Crystal; Case; Method; Remark; Fermi level, counted upwards from the conduction band minimum, at which the ion takes two electrons and parts into a neutral O vacancy and a distant ion (charge +1) [eV]
Cl_O defect in amorphous InGaZnO4 with a low mass density of 5.24 g cm⁻³; at an O site originally bonded to Ga at 1.82 Å, Zn at 1.90 Å, In at 2.11 Å; HISS; "a learned potential made the glass; not checked against measurements; one site in one model"; -0.45
Cl on O's site in amorphous In-Ga-Zn oxide (In:Ga:Zn = 2:1:1); at an O site originally bonded to Ga at 1.84 Å, Zn at 1.86 Å, In at 2.14 Å; HSE06 (relaxed in HSE06); "a learned potential made the glass; not checked against measurements; one site in one model; includes a lasting rearrangement of the glass"; 0.65